Computed values

CdSn2Te3 (I4/mmm) by DFT (LDA) → density of states within about 0.4 eV of the Fermi level 0.243 states/eV per atom
Ni₅Pt₃GeSi₃ (Pm, no. 6), neutral Si vacancy (next to 6 Ni and 3 Pt), 24-atom cell by DFT-HSE06 → density of states within about 0.4 eV of the Fermi level 0.315 states/eV per atom
PtW (Pmma, no. 51) by vdW-DF2 → density of states within about 0.4 eV of the Fermi level 0.703 states/eV per atom
Sn₃Pt₂RhLa₃ (P31m, no. 157), neutral Sn vacancy, 27-atom cell by DFT-HSE06 → density of states within about 0.4 eV of the Fermi level 0.377 states/eV per atom
Ru₃IrO₈ (Immm, no. 71) by DFT-PBEsol → density of states within about 0.4 eV of the Fermi level 0.549 states/eV per atom, shear modulus (Hill average) 101.4 GPa, Young's modulus (Hill average) 272.4 GPa, highest zone-centre vibration of the computed cell 718.7 cm⁻¹, energy of mixing from RuO2 and IrO2 in the P42/mnm structure -10.71 meV/atom, Poisson's ratio (Hill average) 0.343
Mo2GaC MAX phase (P63/mmc), Co substituting for Mo, 1 in 16 by DFT (LDA) → density of states within about 0.4 eV of the Fermi level 0.598 states/eV per atom
Mo₃NbC₂N₂ (P6̄m2, no. 187), neutral N vacancy, 32-atom cell by DFT-HSE06 → density of states within about 0.4 eV of the Fermi level 0.236 states/eV per atom
YCo4Ni8 (C2/m), neutral Co-on-Ni antisite (10-fold site), 26-atom cell by DFT-r2SCAN → density of states within about 0.4 eV of the Fermi level 0.956 states/eV per atom, spin polarisation near the Fermi level -66.77 %, net spin moment of the cell 23.54 μB, largest spin moment on one atom 1.746 μB